- O2SeSm2 (P-3m1), at 300 K: DFT (r2SCAN) median phonon MFP for thermal transport 46 nm, median heat-carrier speed 2.4 km s⁻¹, median τph (heat carriers) 19 ps
- MnO6RhTe (P-31c), at 300 K: r2SCAN+U median phonon MFP for thermal transport 39 nm, median heat-carrier speed 3.2 km s⁻¹, median τph (heat carriers) 11 ps